Calculated properties

Q: What does r2SCAN meta-GGA give for the (11-20) surface of CuAl4 (R-3m) (11.2 Å film)?
A: The mean distance to the nearest neighbour is 2.626 Å, the distance between the film's outermost nuclei is 9.834 Å and the shortest distance between two atoms is 2.439 Å.

Q: What does r2SCAN meta-GGA give for the (010) surface of Ti6TaIn5 (Cmmm) (6.6 Å film)?
A: The mean distance to the nearest neighbour is 2.848 Å, the distance between the film's outermost nuclei is 4.693 Å and the shortest distance between two atoms is 2.746 Å.

Q: What does r2SCAN meta-GGA give for the ordered Ba0.75Ca0.25(11-20) surface (#187) (4.2 Å film)?
A: The mean distance to the nearest neighbour is 4.241 Å, the distance between the film's outermost nuclei is 2.716 Å and the shortest distance between two atoms is 4.133 Å.

Task: estimate the r2SCAN meta-GGA result for the (10-10) surface of Ti2Cu3Al (P63/mmc) (8.5 Å film).
Answer: mean distance to the nearest neighbour 2.514 Å, distance between the film's outermost nuclei 7.152 Å and shortest distance between two atoms 2.346 Å

Q: What does r2SCAN meta-GGA give for the ordered Cd0.4Hg0.6S0.4Te0.6(11-20) surface (#160) (6.6 Å film)?
A: The mean distance to the nearest neighbour is 2.642 Å, the distance between the film's outermost nuclei is 5.149 Å and the shortest distance between two atoms is 2.471 Å.

Q: What does DFT (PBEsol) give for the Ba2HfO4(0 0 1) surface (#139) (6.7 Å film)?
A: The mean distance to the nearest neighbour is 2.301 Å, the distance between the film's outermost nuclei is 4.149 Å and the shortest distance between two atoms is 2.074 Å.

Q: What does r2SCAN meta-GGA give for the (001) surface of WP4 (C2/c) (8.1 Å film)?
A: The mean distance to the nearest neighbour is 2.234 Å, the distance between the film's outermost nuclei is 6.523 Å and the shortest distance between two atoms is 2.186 Å.

Task: estimate the r2SCAN meta-GGA result for the Nb5S2(1 1 0) surface (#139) (7.1 Å film).
Answer: mean distance to the nearest neighbour 2.551 Å, distance between the film's outermost nuclei 5.259 Å and shortest distance between two atoms 2.466 Å

Task: estimate the r2SCAN meta-GGA result for the Zr3Zn4In2(0 1 0) surface (#12) (4.4 Å film).
Answer: mean distance to the nearest neighbour 2.819 Å, distance between the film's outermost nuclei 3.209 Å and shortest distance between two atoms 2.726 Å

Q: What does HSE06 hybrid DFT give for the CuGeNO(0 1 0) surface (#26) (20.2 Å film)?
A: The mean distance to the nearest neighbour is 1.818 Å, the distance between the film's outermost nuclei is 17.07 Å and the shortest distance between two atoms is 1.748 Å.

Task: estimate the r2SCAN meta-GGA result for the Mg2PtAl(0001) surface (#194) (12.9 Å film).
Answer: mean distance to the nearest neighbour 2.669 Å, distance between the film's outermost nuclei 11.32 Å and shortest distance between two atoms 2.511 Å

Q: What does r2SCAN+D3(BJ) give for a sheet of TiS2I2 (C2/m) (1 layer)?
A: The mean distance to the nearest neighbour is 2.437 Å, the height between the outermost atoms is 3.849 Å, the lattice constant a is 7.115 Å and the lattice constant b is 11.83 Å.

Q: What does DFT (PBEsol) give for the VZnGa2(1 0 0) surface (#119) (3.6 Å film)?
A: The mean distance to the nearest neighbour is 2.555 Å, the distance between the film's outermost nuclei is 2.259 Å and the shortest distance between two atoms is 2.484 Å.

Task: estimate the r2SCAN meta-GGA result for the Rh4NiIn5(1 1 0) surface (#123) (4.4 Å film).
Answer: mean distance to the nearest neighbour 2.726 Å, distance between the film's outermost nuclei 2.599 Å and shortest distance between two atoms 2.646 Å

Task: estimate the r2SCAN meta-GGA result for the LaRhNiSnAs(1 0 0) surface (#129) (4.3 Å film).
Answer: mean distance to the nearest neighbour 2.515 Å, distance between the film's outermost nuclei 2.630 Å and shortest distance between two atoms 2.326 Å

Q: What does r2SCAN meta-GGA give for the BaMg2Ge2(1 0 0) surface (#139) (4.6 Å film)?
A: The mean distance to the nearest neighbour is 2.732 Å, the distance between the film's outermost nuclei is 2.831 Å and the shortest distance between two atoms is 2.485 Å.